Computed values

CdI2-type hafnium disulphide, interstitial Na (Na_i) by hybrid DFT (HSE06) → nearest-neighbour distance dNN of Na (neighbour: S), charge +1 2.65 Å
Na_Sn in free-standing monolayer 1T-SnS2 by hybrid DFT (HSE06) (remark: the same atoms are lower as another defect; r2SCAN+rVV10 and HSE06 give different structures; such sites, shapes and spins missed their lab check) → d_min(Na–S) in charge state -2 2.70 Å, Na Bader charge, charge state -2 0.84 e